Computed values

| Compound | Space group | System | observed | Theory | Remark | Result |
|---|---|---|---|---|---|---|
| α-NiMoO4 | C2/m | Mg substituting for Ni (site 1 of 2), 1 in 4 | undoped NiMoO4 (C2/m): band gap = 2.2 eV | PBEsol | - | calculated max. energy gap near EF 1.026 eV; calculated HOMO-LUMO gap 1.026 eV |
| Cu3O2F2 | P2_1/c | (0 1 0) facet, film 12.0 angstroms in thickness | - | r2SCAN+D3(BJ)-ATM | doubtful: it includes the strain energy of another functional's geometry | E_surf 0.9 J/m² |
| SnBiSbTe4 | P2/m | sheet, 1 layer | - | r2SCAN+rVV10 | - | average nearest-neighbor distance 3.051 angstrom; thickness t measured between outermost atomic centres 11.19 angstrom; a-axis lattice constant 4.357 angstrom; length of lattice vector b 7.557 angstrom |
| Mg3Ga2GeO8 | Cm | neutral O vacancy (site 4 of 8), 28-atom cell, chemical potentials of the pure elements | - | LDA | doubtful: it includes the strain energy of another functional's geometry | formation energy 6.0 eV |
| Ni6Zn8Ga | R-3 | (10-11) surface, 11.1 Å film | - | HSE12s | - | electron work function 4.2 eV |
| AgGaOS | P2_1/c | (0 0 1) facet, film 11.6 angstroms in thickness | - | LDA | - | CBM depth below vacuum 4.9 eV |
| SrPd2Al | Pmmn | - | - | vdW-DF | doubtful: it includes the strain energy of another functional's geometry | formation energy -0.8 eV per atom |
| In3Te4 | R-3m | In-site Sc (site 1 of 2), 8.33% Sc substitution | - | SOGGA | - | density of states N(E) averaged over approximately EF ± 0.4 eV 0.302 states/eV per atom |
| CaBiS2Br | C2/m | - | - | HSE06 | - | calculated direct band gap 2.876 eV |
| Zr3N2 | Immm | - | - | r2SCAN | - | a-axis lattice constant 3.278 angstrom; length of lattice vector b 4.508 angstrom; cell length c 9.918 angstrom; calculated density 6.836 g/cm³; average nearest-neighbor distance 2.266 angstrom; average nearest-neighbor distance around N (CN = 6) 2.273 angstrom |
| Mn3N2 | P4/mmm | Mn-site Cu (5-fold site), 1-in-24 replacement | - | r2SCAN+rVV10 | - | density of states N(E) averaged over approximately EF ± 0.4 eV 0.297 states/eV per atom; degree of spin polarisation around EF 3.99 %; cell spin magnetic moment 4.671 Bohr magnetons; max. atomic spin moment ms 3.545 Bohr magnetons |
| Ba3CaTe2Se2 | Cmmm | - | - | HSE06 | - | average volume per atom 38 Å3/atom |
| TiSn3S7Se | R3m | Al substituting for Sn, 1 in 6 | - | r2SCAN | - | a-axis lattice constant 7.438 angstrom; cell length c 17.17 angstrom; doped-site bond distance d_avg, averaged over the 6 nearest neighbours 2.466 angstrom; volumetric strain based on volume per atom -2.686 % |
| Pb4Sn4S4Te3Se | Cm | - | - | N12 | doubtful: the cells may differ in a second way, such as a distortion that only some of them made, so their differences needn't come from the stated change | calculated VBM–CBM gap 0.4 eV |
| TiNbO4 | Pmma | (1 0 0) facet, film 3.9 angstroms in thickness | - | r2SCAN | - | density of states N(E) averaged over approximately EF ± 0.2 eV 0.211 states/eV per atom; degree of spin polarisation around EF 99.18 %; max. atomic spin moment ms 0.358 Bohr magnetons |
| Pd3S | Cmcm | - | - | r2SCAN+SOC | - | density of states N(E) averaged over approximately EF ± 0.4 eV 0.500 states/eV per atom |
| Ga3Al2As4Sb | C2 | - | - | HSE06 | - | calculated VBM–CBM gap 1.3 eV |
| Ta2VO6 | P4_2/mnm | vanadium-site Li, 1-in-4 replacement | - | r2SCAN+rVV10 | not the ground state | cell spin magnetic moment 8 Bohr magnetons; max. atomic spin moment ms 2.051 Bohr magnetons |
| Ga8PAs6Sb | Cm | - | - | PBEsol | - | G_VRH 41.60 GPa; Hill Young's modulus EH 103.5 GPa; Poisson's ratio (Hill) 0.244; empirically estimated Vickers hardness 6.282 GPa |
| Ba2ZnSn | Fm-3m | (1 1 0) facet, film 8.7 angstroms in thickness | - | MACE-MPA-0+D3(BJ) (machine-learned potential) | - | E_surf 0.6 J/m² |
| LaAgCuGe2 | I-4m2 | (1 0 0) facet, film 8.5 angstroms in thickness | - | vdW-DF3-opt2 | - | electron work function 3.9 eV |
| Ge2Si | I4_1/amd | (1 0 1) facet, slab thickness 11.6 Å, H-passivated | - | HSE06@PBE | - | ionisation energy 4.7 eV |
| Ti5In3 | Cmmm | neutral In vacancy (next to 4 In and 8 Ti), 32-atom cell | - | PBEsol | - | density of states N(E) averaged over approximately EF ± 0.4 eV 1.250 states/eV per atom |
| Sc2RuZn2 | I4/mmm | (1 1 0) facet, film 4.5 angstroms in thickness | - | HISS | doubtful: it includes the strain energy of another functional's geometry | E_surf 1.5 J/m² |
| SrMg2Ir4Si4 | I-42m | neutral Ir vacancy, 33-atom cell | - | PBEsol | - | density of states N(E) averaged over approximately EF ± 0.4 eV 0.336 states/eV per atom |
| Zr3Ru2Si4 | C2/m | (0 1 0) facet, film 4.0 angstroms in thickness | - | r2SCAN | - | density of states N(E) averaged over approximately EF ± 0.2 eV 0.775 states/eV per atom |
| Ca8Y | I4/mmm | - | - | r2SCAN | - | density of states N(E) averaged over approximately EF ± 0.4 eV 1.221 states/eV per atom |
| La8PtAu2 | - | (110) thin film, slab thickness of about 10 Å, surface indexed in the ordered cell | - | HISS | - | electron work function 2.8 eV |
| chalcopyrite AgGaS2 | I-42d | - | formation enthalpy = -302.8 kJ/mol, or -0.7846 eV/atom (298 K, EMF) | r2SCAN | - | formation energy -0.6 eV per atom |
| CaNiPt3O8 | R-3m | - | - | PBEsol | - | max. atomic spin moment ms 1.581 Bohr magnetons |
| HfNbPtS6 | P3m1 | neutral Pt interstitial, 36-atom cell, chemical potentials of the pure elements | - | LDA | doubtful: it includes the strain energy of another functional's geometry | formation energy 0.3 eV |
| Ti3Pt4Si4 | C2/m | neutral Pt-on-Ti antisite (13-fold site), 33-atom cell | - | r2SCAN | - | average nearest-neighbor outward relaxation at the defect site 0.016 angstrom; largest atomic shift in the host crystal 0.191 angstrom |